First-principles data

Compound & Symmetry & System & Functional & Result \\
\hline
Ag$_{3}$RhF$_{6}$ & C2/m, No. 12 & - & DFT-r2SCAN & modulus of rigidity (G) 11 GPa; elastic modulus (E) 32 GPa \\
Al$_{3}$F$_{11}$ & I4$_{1}$/amd, No. 141 & (001) slab & DFT-r2SCAN & specific surface energy 0.86 J/m2 \\
CaInGaO$_{4}$ & P4$_{1}$22, No. 91 & - & DFT-r2SCAN & net spin moment 0.00 μB/atom \\
KRu$_{2}$P$_{2}$ & I4/mmm, No. 139 & - & DFT-r2SCAN & bulk modulus 55 GPa \\